formula, space group, case, theory, remark, result
HfSSe, -, "2D form, bilayer, parallel stacking, Se over S", r²SCAN+D3(BJ), doubtful, E_vac − E_CBM 4.94 eV
Co3Ni3Cu2, Pmn21, "superlattice, 2/2 stacking", DFT (PBEsol), -, magnetic moment per atom 0.82 Bohr magnetons per atom
MnWP2, P63/mmc, -, TASK, -, magnetic moment per atom 0.63 Bohr magnetons per atom
PdPbS, Pca21, -, DFT (r2SCAN), -, formation energy per atom -0.42 eV atom⁻¹
TaTi, P4/nmm, "superlattice, 4/4 stacking", EAM (force field), -, volume 17.9 Å3/atom
In4Sb, P-3m1, -, DFT (r2SCAN), "doubtful: differences from other cells or methods may come from unequal k-meshes, smearings or other settings", volume 26.9 Å3/atom
VSe2H, -, "2D form, bilayer, parallel stacking, Se over V", HISS, -, E_vac − E_VBM 6.05 eV
TaSeS, Cm, -, rVV10, -, formation energy per atom -0.92 eV atom⁻¹
Zn2SiGeP4, Pm, "superlattice, 1/1 stacking", BEEF-vdW, -, calculated energy gap 0.00 eV
WN2, P-6m2, -, RPA@r²SCAN, -, formation energy per atom -0.21 eV atom⁻¹
OsMnSn4, I422, -, DFT (PBEsol), -, ρ_calc 10.37 g/cc; average nearest-neighbor distance 2.769 Å; a 6.537 Å; cell length c 5.399 Å; average distance d_avg from Mn to the 10 nearest atoms 2.783 Å
Rh6CoNi, P4/mmm, "superlattice, 1/1 stacking", DFT (PBEsol), -, spin polarisation in the vicinity of the Fermi level 2.95 %; largest atomic spin magnetic moment 1.793 μ_B
ScGaInAlN4, Pm, "superlattice, 1/1 stacking", GAM, -, median optical excitation energy 5.953 eV
B2 MgLi, -, -, MACE-MPA-0 (machine-learned potential), -, volume 20.3 Å3/atom
CrV2C, Cmcm, -, optB88-vdW, doubtful: it includes the strain energy of another functional's geometry, formation energy per atom -0.22 eV atom⁻¹
RbNdS2, R-3m, -, DFT (PBEsol), -, magnetic moment per atom 0.75 Bohr magnetons per atom
W2Ag2CuAl3, P4mm, -, r²SCAN+rVV10, "doubtful: the average over energy may be far from the value at the Fermi level itself, and can even change the other way", density of states N(E) averaged over approximately EF ± 0.4 eV 0.553 states/eV per atom
BaFeCoP2, I-4m2, -, DFT (PBEsol), -, compression modulus 102 GPa
LaFI2, -, "sheet, two layers, turned 180°, I over La", DFT (r2SCAN), -, E_vac − E_VBM 6.78 eV
La4Se3S3, Pm, 1 + 1 superlattice, DFT (r2SCAN), -, volume 29.0 Å3/atom
Nb2SnSiAs2, P-4m2, 1 + 1 superlattice, SCAN, doubtful: it includes the strain energy of another functional's geometry, formation energy per atom -0.35 eV atom⁻¹
VPdPt, Pmmm, "superlattice, 1/1 stacking", hybrid DFT (HSE06), -, formation energy per atom -0.50 eV atom⁻¹
Sr2CdNBi, P4/mmm, -, DFT (PBEsol), -, formation energy per atom -0.61 eV atom⁻¹
LiPdCu6, P4/nmm, "superlattice, 2/2 stacking", DFT (r2SCAN), -, density of states N(E) averaged over approximately EF ± 0.4 eV 0.303 states/eV per atom